Calculated properties

substitutional Ta on the Ga site at the 180° domain wall lying in the (21-30) plane of wurtzite GaN, IDB* inversion domain boundary, kinks every 2½ unit cells, wall step by motion of these kinks, defect charge +2, 1 defect per 87 Å² of wall by r2SCAN+rVV10 → shortest Ta bond length at the most stable site at the domain wall 1.93 Å, QB(Ta), lowest-energy site at the wall 2.53 e, shortest Ta bond length in the preferred domain 1.94 Å, QB(Ta), lower-energy domain 2.53 e
CH3C adsorbate on IrSi(011) with Si termination, indexed with axes b < a < c by optB88-vdW//rev-vdW-DF2 (remark: the same calculation in rev-vdW-DF2 missed its lab check) → formation energy relative to CH4(g) and H2(g) 2.13 eV
Si(110) saturated with one H on every outermost Si atom, reaction Si-H* + SiMe3(NMe2) → Si-SiMe3* + HNMe2 (ligand exchange on a hydrogen-ended surface), periodic surface cell, 1.25 nm² by HSE06-D3(BJ)//r2SCAN+rVV10 (remark: not checked against measurements) → ΔE_ads before reaction (negative if bound) -0.51 eV, energy of the separated products relative to the separated reactants 0.13 eV, E_rxn with the gaseous product still adsorbed, relative to the separated reactants -0.22 eV, desorption energy of the gaseous product 0.35 eV
CoCp2 adsorbed on fluorinated monoclinic HfO2(001), with 7.6 bridging F per nm², molecularly adsorbed at 0.95 per nm² by r2SCAN+rVV10 (remark: one of several forms of this termination; the surface is metastable, as it has a lower form) → net Bader charge of the adsorbate 0.15 e, adsorption-induced change in vacuum level, ΔE_vac -1.15 eV, absolute value of the Hirshfeld magnetic moment on the adsorbate 0.92 Bohr magnetons
fluorine–cesium neutral-atom pair in isolation, lowest electronic state found, classical scattering, repulsive part of the potential, vs. center-of-mass energy by scalar-relativistic LDA (remark: not checked against measurements) → diffusion cross-section Q⁽¹⁾ at E = 100 eV 3.24 Å², diffusion cross-section Q⁽¹⁾ at E = 300 eV 2.02 Å², diffusion cross-section Q⁽¹⁾ at E = 1000 eV 0.994 Å², diffusion cross-section Q⁽¹⁾ at E = 3000 eV 0.461 Å²
RuSi [Pm-3m, cubic], Cl bound to the Ru vacancy by PBEsol on rescaled r2SCAN geometries (remark: not checked against measurements; the small cell strains the interstitial, raising its energy) → common logarithm of the vacancy content per matrix atom that puts half of the Cl in Cl–vacancy complexes at 100 °C -66.8, common logarithm of the vacancy content per matrix atom that puts half of the Cl in Cl–vacancy complexes at 400 °C -37.7, common logarithm of the vacancy content per matrix atom that puts half of the Cl in Cl–vacancy complexes at 800 °C -24.2
the reaction hfac* + N2H4* → Hhfac* + NH2NH* on Cu(111), Hhfac: hexafluoroacetylacetone (enol), hfac: hexafluoroacetylacetonate by optB88-vdW//rev-vdW-DF2 (remark: the same calculation in rev-vdW-DF2 missed its lab check; a lower minimum lies just before the saddle) → energy barrier measured from the isolated adsorbed reactants 0.39 eV
dissociative electron attachment to gas-phase TaBr4 yielding Br⁻ and TaBr3 by CCSD(T)//ωB97X-D3(BJ) (remark: not checked against measurements; a ground state's spin is unsure) → thermochemical threshold Eth(0 K) 0.51 eV
atomic F adsorbed on Ge(100)-(2×1), with one H on each dimer atom, coverage 0.78 per nm² by r2SCAN+rVV10 (remark: not checked against measurements; a bond of the surface opens) → binding energy to the surface (negative if bound) -3.18 eV, Ead referenced to 0.5 F2 -2.32 eV
ferroelectric LiNbO3 [R3c], La on Li's site by DD-RSH-CAM (remark: less sure for a partly filled d or f shell) → charge-state transition level (2+/+) referenced to the VBM 5.00 eV, charge-state transition level (2+/+) under the CBM 1.29 eV
amorphous Si3N4 with 4.3 NH2 and 4.3 NH per nm², reaction N-H* + MoOF4 → N-MoOF3* + HF at a full inhibitor layer of acetic acid (bound by AcOH + NH2* → C2H3O2* + NH3; 4.3 per nm²), 1.16 nm² cell, gas at 10 Pa by transition-state theory on optB88-vdW//r2SCAN+rVV10 (remark: not checked against measurements; a structure isn't fully relaxed; from a constrained structure, not a true saddle; its edge-sharing tetrahedra may be unusually reactive; one patch of a glass that a learned potential made; the slab has a lower form; with estimated vibrations) → Arrhenius activation energy of the reaction from the adsorbed state at 400 °C 1.37 eV, log10 of the forward rate constant from the adsorbed state (s⁻¹) at 400 °C 3.0, log10 of the backward rate constant (s⁻¹) at 400 °C 7.0, log10 of the reaction probability per impingement at T = 400 °C -4.0
the gas-phase reaction ZrCp2Cl2 + NH3 → ZrCpCl2(NH2) + CpH by transition-state theory on ωB97M(2)//PBE0-D3(BJ) (remark: not checked against measurements; the barrier from the reactants' complex may be much higher) → log10(k′/s⁻¹), with k′ the pseudo-first-order rate constant at 100 Pa co-reactant and 200 °C -14.2, log10(k′/s⁻¹), with k′ the pseudo-first-order rate constant at 100 Pa co-reactant and 300 °C -11.3, log10(k′/s⁻¹), with k′ the pseudo-first-order rate constant at 100 Pa co-reactant and 400 °C -9.2
the transition state of the gas-phase protolysis Co(CH2CHCH2)(CO)3 + N2H4 → Co(NH2NH)(CO)3 + CH3CHCH2, singlet path by ωB97X-D3(BJ) → imaginary frequency magnitude 1361 cm^-1, sum of Hirshfeld atomic charges Σq over the fragment from reactant 1 -0.05 e
rupture of the Si–N linkage upon OH⁻ attack on Si(OH)3–NH2 (a molecular model of silicon nitride) in aqueous media, 1 further explicit water, etchant at 1 mol/L, associative path by DLPNO-CCSD(T)/CBS//B3LYP-D4 plus ωB97M-V/SMD solvation (remark: this method missed its lab check; the change with temperature is unreliable; with so few waters the separated reactants lie too high, so the etchant seems too reactive; ωB97M-V's Si-N barriers are far below those from measured etch rates) → log10 of the Eyring rate constant per bond (s⁻¹) at 80 °C and 1 M etchant 5.3
SiO2, O PKA, α-quartz type, PKA coordinated by 2 Si, 180-atom supercell, 0 K, recoil direction [1 -0.75 -0.25 0.2], 66° from the direction to a bonded neighbor, impact parameter 1.4 Å with the O atom 3.0 Å ahead, PKA energy 17.2 eV, single trajectory by RPBE on r2SCAN geometries (remark: not checked against measurements) → excess energy of the relaxed damaged cell over the undamaged cell 7.37 eV
Se-site Ge in free-standing InSe single layer by HSE06 (remark: such sites, shapes and spins missed their lab check) → net magnetic moment from spin at q = +2 0.0 Bohr magnetons, Ge–In bond length to the nearest neighbor (q = +2) 2.56 Å, Bader charge of the Ge atom in charge state +2 -0.50 e, net magnetic moment from spin at q = +1 1 Bohr magnetons, Ge–In bond length to the nearest neighbor (q = +1) 2.55 Å, Bader charge of the Ge atom in charge state +1 -0.47 e
gas-phase dissociative electron attachment e⁻ + TiCp(NH2)3 → Ti(NH2)3⁻ + Cp by r2SCAN-D4//ωB97X-D3(BJ) (remark: not checked against measurements; a ground state's spin is unsure) → thermochemical threshold Eth(0 K) 3.47 eV
binding of C6H5O7³⁻ to [Cd(H2O)7]²⁺ in water to give [Cd(C6H5O7)(H2O)5]⁻ and 2 H2O, ligand, in any protonation state: citrate by r2SCAN-D4/SMD//B3LYP-D4 with 12 explicit outer waters (remark: the same calculation in ωB97M-V/SMD missed its lab check; the method's mean absolute error on like measurements is 1.9 log units) → base-10 logarithm of the binding constant K at 25 °C 11.2
clean Si0.25Ge0.75(001) 2x1, reaction SiH3CH3(g) → SiH2CH3* + H* (dissociative adsorption) at the two atoms of one dimer (bare Si and bare Si), periodic surface cell, 2.51 nm² by RPBE//r2SCAN+rVV10 (remark: not checked against measurements; one random arrangement of the alloy) → ΔE_ads before reaction (negative if bound) 0.17 eV, E(product) − E(separated reactants) -1.55 eV
electron-attachment-induced fragmentation of vapor-phase RuO2(OH) into RuO(OH)⁻ and neutral O by CCSD(T)//ωB97X-D3(BJ) (remark: not checked against measurements; some of this molecule's thresholds have a large triples correction; a ground state's spin is unsure) → thermochemical threshold Eth(0 K) 3.09 eV
Si2N2O [Cmc21, orthorhombic], interstitial H (H_{i}), total spin moment of 0 μB in the +1 charge state and 1 μB in the 0 charge state by DD-r2SCAN (remark: one charge is never the lowest (negative U)) → charge-state transition level (+/0) referenced to the VBM 5.07 eV, charge-state transition level (+/0) under the CBM 2.98 eV
melt-quenched amorphous InGaZnO4 (quench rate 3 K/ps), O atom (neighbours Ga at 1.87 Å (which has 4 O), Zn at 1.97 Å (4 O), In at 2.07 Å (4 O); 3.95 Å from the defect) at an O vacancy holding two H (charge +1; as H2; the missing O was bonded to 1 In, 1 Ga and 1 Zn; nearest metals In at 2.1 Å, Zn at 2.4 Å, Zn at 2.9 Å, Ga at 3.0 Å and Ga at 3.2 Å) by r²SCAN (remark: not checked against measurements; a learned potential made the glass; it may ionize in a larger cell; this form is never the stable one in HSE06) → ¹⁷O a_iso -58.4 MHz, principal ¹⁷O hyperfine coupling constant of smallest magnitude -46.9 MHz, ¹⁷O hyperfine tensor eigenvalue of second-largest magnitude -47.1 MHz, ¹⁷O hyperfine coupling Azz (largest-magnitude principal value) -81.3 MHz
an isolated pair of neutral Mg and Te atoms, lowest electronic state found, relative to the separate atoms by scalar-relativistic LDA (remark: not checked against measurements) → interatomic potential at 1.2 Å 44.83 eV, interatomic potential at 1.3 Å 30.34 eV, interatomic potential at 1.4 Å 20.55 eV, interatomic potential at 1.5 Å 13.68 eV, interatomic potential at 1.6 Å 8.725 eV, interatomic potential at 1.8 Å 2.538 eV
the gas-phase abstraction Pt(acac)2 + OH → Pt(CH3C(O)CHC(CH2)O)(acac) + H2O, acac: acetylacetonate by ωB97X-D3(BJ) → ΔS‡ (298 K, 1 bar, doublet path, vs. separated reactants) -127.0 J/(mol K), ΔZPVE from the separated reactants to the doublet TS -5.7 kJ mol⁻¹